Simulation summary

Task: estimate the r2SCAN+rVV10 result for Pt(MeCp)Me3 adsorbed on W(110), with half a layer of O in threefold hollows (2×1) (coverage 0.88 per nm², intact).
Answer: adsorbate charge state from Bader charge analysis (net charge, electron gain negative) 0.14 e and ΔΦ_ads -0.61 eV